Task: estimate the scalar-relativistic PBE0 result for a free pair of neutral neon and lead atoms (lowest electronic state found, relative to the separated-atom limit) (remark: not checked against measurements).
Answer: E_int at R = 0.6 Å 710.2 eV, E_int at R = 0.7 Å 419.5 eV and E_int at R = 0.8 Å 260.4 eV

Q: What does scalar-relativistic ωB97M-V give for a free pair of neutral lithium and potassium atoms (lowest electronic state found, relative to the separated-atom limit) (remark: not checked against measurements)?
A: The E_int at R = 1.2 Å is 12.31 eV, the E_int at R = 1.3 Å is 8.557 eV, the E_int at R = 1.4 Å is 6.055 eV, the E_int at R = 1.5 Å is 4.376 eV, the E_int at R = 1.6 Å is 3.229 eV and the E_int at R = 1.8 Å is 1.818 eV.

Task: estimate the scalar-relativistic ωB97M-V result for a free pair of neutral fluorine and argon atoms (lowest electronic state found, relative to the separated-atom limit) (remark: not checked against measurements).
Answer: E_int at R = 0.35 Å 1063.3 eV, E_int at R = 0.4 Å 777.0 eV, E_int at R = 0.45 Å 588.3 eV, E_int at R = 0.5 Å 450.6 eV, E_int at R = 0.6 Å 255.0 eV and E_int at R = 0.7 Å 143.4 eV

Task: estimate the scalar-relativistic LDA result for a free pair of neutral cadmium and cesium atoms (lowest electronic state found, relative to the separated-atom limit) (remark: not checked against measurements).
Answer: E_int at R = 2.4 Å 2.277 eV, E_int at R = 2.6 Å 1.312 eV, E_int at R = 2.8 Å 0.702 eV, E_int at R = 3 Å 0.282 eV, E_int at R = 3.25 Å -0.012 eV and E_int at R = 3.5 Å -0.153 eV

Task: estimate the scalar-relativistic MP2 result for a free pair of neutral scandium and gallium atoms (lowest electronic state found, relative to the separated-atom limit) (remark: not checked against measurements).
Answer: E_int at R = 0.5 Å 1166.9 eV, E_int at R = 0.6 Å 622.7 eV, E_int at R = 0.7 Å 363.2 eV, E_int at R = 0.8 Å 227.2 eV, E_int at R = 0.9 Å 147.7 eV and E_int at R = 1 Å 97.20 eV

Q: What does scalar-relativistic MP2 give for a free pair of neutral yttrium and hafnium atoms (lowest electronic state found, relative to the separated-atom limit) (remark: not checked against measurements)?
A: The E_int at R = 0.4 Å is 6506.2 eV, the E_int at R = 0.45 Å is 4586.0 eV, the E_int at R = 0.5 Å is 3263.4 eV, the E_int at R = 0.6 Å is 1698.1 eV, the E_int at R = 0.7 Å is 957.8 eV and the E_int at R = 0.8 Å is 572.3 eV.

Q: What does scalar-relativistic r²SCAN give for a free pair of neutral silver and cadmium atoms (lowest electronic state found, relative to the separated-atom limit) (remark: not checked against measurements)?
A: The E_int at R = 2.4 Å is -0.378 eV and the E_int at R = 2.6 Å is -0.591 eV.

Task: estimate the scalar-relativistic r²SCAN result for an isolated pair of neutral As and Ag atoms (lowest electronic state found, relative to the separate atoms) (remark: not checked against measurements; the basis may hold a barely bound electron too tightly).
Answer: E_int at R = 0.35 Å 6382.8 eV

Task: estimate the scalar-relativistic PBE0 result for an isolated pair of neutral Zr and Mo atoms (lowest electronic state found, relative to the separate atoms) (remark: not checked against measurements).
Answer: E_int at R = 1.3 Å 38.08 eV, E_int at R = 1.4 Å 21.03 eV, E_int at R = 1.5 Å 10.57 eV, E_int at R = 1.6 Å 4.400 eV, E_int at R = 1.8 Å -1.093 eV and E_int at R = 2 Å -2.550 eV

Task: estimate the scalar-relativistic MP2 result for a free pair of neutral manganese and molybdenum atoms (lowest electronic state found, relative to the separated-atom limit) (remark: not checked against measurements).
Answer: E_int at R = 2.2 Å 0.334 eV

Task: estimate the scalar-relativistic LDA result for an isolated pair of neutral N and Ni atoms (lowest electronic state found, relative to the separate atoms) (remark: not checked against measurements).
Answer: E_int at R = 0.4 Å 782.6 eV, E_int at R = 0.45 Å 552.4 eV, E_int at R = 0.5 Å 386.9 eV, E_int at R = 0.6 Å 195.1 eV, E_int at R = 0.7 Å 103.1 eV and E_int at R = 0.8 Å 56.43 eV

Task: estimate the scalar-relativistic PBE0 result for a free pair of neutral carbon and tin atoms (lowest electronic state found, relative to the separated-atom limit) (remark: not checked against measurements).
Answer: E_int at R = 0.15 Å 9860.0 eV, E_int at R = 0.2 Å 5775.0 eV, E_int at R = 0.25 Å 3606.8 eV, E_int at R = 0.3 Å 2364.4 eV, E_int at R = 0.35 Å 1626.8 eV and E_int at R = 0.4 Å 1168.0 eV

Q: What does scalar-relativistic LDA give for a free pair of neutral scandium and nickel atoms (lowest electronic state found, relative to the separated-atom limit) (remark: not checked against measurements)?
A: The E_int at R = 0.5 Å is 1063.7 eV, the E_int at R = 0.6 Å is 541.5 eV, the E_int at R = 0.7 Å is 290.6 eV, the E_int at R = 0.8 Å is 165.0 eV, the E_int at R = 0.9 Å is 96.91 eV and the E_int at R = 1 Å is 56.66 eV.

Task: estimate the scalar-relativistic LDA result for an isolated pair of neutral I and Hg atoms (lowest electronic state found, relative to the separate atoms) (remark: not checked against measurements).
Answer: E_int at R = 0.4 Å 8992.7 eV, E_int at R = 0.45 Å 6299.3 eV, E_int at R = 0.5 Å 4570.7 eV, E_int at R = 0.6 Å 2565.9 eV, E_int at R = 0.7 Å 1488.4 eV and E_int at R = 0.8 Å 899.2 eV

Q: What does scalar-relativistic LDA give for a free pair of neutral argon and germanium atoms (lowest electronic state found, relative to the separated-atom limit) (remark: not checked against measurements)?
A: The E_int at R = 0.2 Å is 10711.7 eV, the E_int at R = 0.25 Å is 6566.4 eV, the E_int at R = 0.3 Å is 4238.0 eV, the E_int at R = 0.35 Å is 2880.8 eV, the E_int at R = 0.4 Å is 2052.4 eV and the E_int at R = 0.45 Å is 1512.2 eV.

Q: What does scalar-relativistic PBE0 give for a free pair of neutral zirconium and mercury atoms (lowest electronic state found, relative to the separated-atom limit) (remark: not checked against measurements)?
A: The E_int at R = 1.4 Å is 49.64 eV, the E_int at R = 1.5 Å is 33.71 eV, the E_int at R = 1.6 Å is 22.97 eV, the E_int at R = 1.8 Å is 10.60 eV, the E_int at R = 2 Å is 4.633 eV and the E_int at R = 2.2 Å is 1.733 eV.